Calculated properties

a bilayer of ZrSSe (S-Zr-Se from the bottom) on SnS2 in AbC AcB stacking, sites lettered from the bottom, anions in capitals, strained to a common lattice / optB86b-vdW (remark: not checked against measurements; sensitive to the choice of valence shells) / vertical separation between the closest atomic planes of neighboring layers 3.018 Å
a bilayer of HfSSe (S-Hf-Se from the bottom) in AbC AcB stacking, sites lettered from the bottom, anions in capitals / LDA (remark: not checked against measurements) / vertical separation between the closest atomic planes of neighboring layers 2.950 Å / change in electrostatic potential from the bottom vacuum to the top vacuum 4.2 mV / rigid-layer shear mode frequency 11.8 cm^-1 / rigid-layer breathing mode frequency 29.3 cm^-1